Computed values

Task: estimate the transition-state theory on rev-vdW-DF2//r²SCAN+rVV10 result for the reaction [C7H17NO2Si]H* + Ru(EtCp)2 → [C7H17NO2Si]Ru(EtCp)* + EtCpH (Ru(EtCp)2 = bis(ethylcyclopentadienyl)ruthenium) at a full inhibitor layer of (3-aminopropyl)triethoxysilane (bound by APTES + H* → SiC7H18NO2* + C2H6O; 1.4 per nm²), less one molecule per cell, on amorphous SiO<sub>2</sub> with 4.1 OH/nm² (1.45 nm² surface unit cell, gas-phase pressure of 10 Pa) (remark: not checked against measurements; an unconfirmed saddle; one patch of a glass that a learned potential made; the slab has a lower form; with estimated vibrations).
Answer: decadic logarithm of the rate coefficient in s⁻¹ for reaction out of the adsorbed state at 250 °C -17.0